{"compound": "reaction Ru(C6H6)(tmm)(g) + 11 O3(g) → Ru(s) + C6H6(g) + 4 CO2(g) + 11 O2(g) + 3 H2O(g)", "system": "tmm: trimethylenemethane", "method": "ωB97M-V with measured sublimation enthalpies", "remark": "this method missed its lab check", "ΔH_298K for the reaction [eV]": -46.84}
{"compound": "reaction Ir(acac)(CO)2(g) + 1/2 chd(g) → Ir(s) + Hacac(g) + 1/2 C6H6(g) + 2 CO(g)", "system": "Hacac: acetylacetone (enol), acac: acetylacetonate, chd: 1,3-cyclohexadiene", "method": "CCSD(T) with measured sublimation enthalpies", "ΔH_298K for the reaction [eV]": 0.67}
{"compound": "reaction MoO2Br2(g) + 3/2 Si2H6(g) → Mo(s) + SiBr2(g) + 2 SiO(g) + 9/2 H2(g)", "method": "CCSD(T) with measured sublimation enthalpies", "ΔH_298K for the reaction [eV]": 1.76}
{"compound": "reaction Ir(EtCp)(cod)(g) + Al(CH3)3(g) → IrAl(s) + 18/7 cyclo[C(CCH2)CHCHCHCH](g) + 51/7 H2(g)", "system": "cod: 1,5-cyclooctadiene", "method": "ωB97M-V with measured sublimation enthalpies and rev-vdW-DF2's formation energy of the solid", "remark": "this method missed its lab check", "ΔH_298K for the reaction [eV]": 7.04}
{"compound": "the reaction NbBr5(g) + 2 SiCl4(g) + 13/2 H2(g) → NbSi2(s) + 5 HBr(g) + 8 HCl(g)", "method": "CCSD(T) with measured sublimation enthalpies and rev-vdW-DF2's formation energy of the solid", "ΔH_298K for the reaction [eV]": 6.75}
{"compound": "the reaction 2 Ni(CH2CHCH2)Cp(g) + SiCl4(g) + 4 H2(g) → Ni2Si(s) + 2 CpH(g) + 2 CH3CHCH2(g) + 4 HCl(g)", "method": "CCSD(T) with measured sublimation enthalpies and rev-vdW-DF2's formation energy of the solid", "ΔH_298K for the reaction [eV]": 0.25}
{"compound": "reaction Ni(dmap)2(g) + Si2H6(g) → NiSi2(s) + 2 CH3N(CH3)CH2C(CH3)O(g) + 4 H2(g)", "system": "dmap: 1-dimethylamino-2-propoxide", "method": "ωB97M-V with measured sublimation enthalpies and rev-vdW-DF2's formation energy of the solid", "remark": "this method missed its lab check", "ΔH_298K for the reaction [eV]": -0.88}
{"compound": "MoBr4(g) + 4 SiH3CH3(g) → MoSi2(s) + 2 SiBr2(g) + 6 H2(g) + 4 CH3(g)", "method": "CCSD(T) with measured sublimation enthalpies and rev-vdW-DF2's formation energy of the solid", "ΔH_298K for the reaction [eV]": 6.15}
{"compound": "reaction 6 AlH3(N(CH3)3)(g) + RhF6(g) → Rh(s) + 6 AlF(g) + 6 N(CH3)3(g) + 9 H2(g)", "method": "ωB97M-V with measured sublimation enthalpies", "remark": "this method missed its lab check", "ΔH_298K for the reaction [eV]": -9.68}
{"compound": "reaction Co(tmeda)Cl2(g) + 3/2 Si2H6(g) → CoSi2(s) + tmeda(g) + SiCl2(g) + 9/2 H2(g)", "system": "tmeda: tetramethylethylenediamine", "method": "ωB97M-V with measured sublimation enthalpies and rev-vdW-DF2's formation energy of the solid", "remark": "this method missed its lab check", "ΔH_298K for the reaction [eV]": -0.82}
{"compound": "reaction TiCpCl3(g) + 5 AlH3(N(CH3)3)(g) → Al3Ti(s) + AlCp(g) + AlCl3(g) + 5 N(CH3)3(g) + 15/2 H2(g)", "method": "CCSD(T) with measured sublimation enthalpies and rev-vdW-DF2's formation energy of the solid", "ΔH_298K for the reaction [eV]": 1.16}
{"compound": "reaction Rh(C2H4)2Cp(g) + Al(N(CH3)2)3(g) → RhAl(s) + CpH(g) + 2 CH3NCH2(g) + 2 C2H4(g) + HCN(g) + H2(g) + CH4(g)", "method": "CCSD(T) with measured sublimation enthalpies and rev-vdW-DF2's formation energy of the solid", "ΔH_298K for the reaction [eV]": 1.90}
{"compound": "reaction CoH(PF3)4(g) + SiCl4(g) + 3/2 H2(g) → CoSi(s) + 4 PF3(g) + 4 HCl(g)", "method": "ωB97M-V with measured sublimation enthalpies and rev-vdW-DF2's formation energy of the solid", "remark": "this method missed its lab check", "ΔH_298K for the reaction [eV]": 2.65}
{"compound": "reaction TiI4(g) + 3/5 [AlI3]2(g) + 7/2 H2(g) → TiAl(s) + 1/5 AlI3(g) + 7 HI(g)", "method": "CCSD(T) with measured sublimation enthalpies and rev-vdW-DF2's formation energy of the solid", "ΔH_298K for the reaction [eV]": 6.67}
{"compound": "the reaction 2 Rh(acac)3(g) + 15/2 Al(CH3)2Cl(g) → Rh2Al5(s) + 5/2 AlCl3(g) + 6 CH3CHCH2(g) + 6 C2H4(g) + 3/2 C2H2(g) + 12 CO(g) + 12 H2(g)", "system": "acac: acetylacetonate", "method": "ωB97M(2) with measured sublimation enthalpies and rev-vdW-DF2's formation energy of the solid", "remark": "the same calculation in ωB97M-V missed its lab check", "ΔH_298K for the reaction [eV]": 17.30}
{"compound": "the reaction 3 RhCp(CO)2(g) + 4 SiH3N(CH3)2(g) → Rh3Si4(s) + 3 CpH(g) + 4 CH3NCH2(g) + 6 CO(g) + 13/2 H2(g)", "method": "ωB97M-V with measured sublimation enthalpies and rev-vdW-DF2's formation energy of the solid", "remark": "this method missed its lab check", "ΔH_298K for the reaction [eV]": 1.01}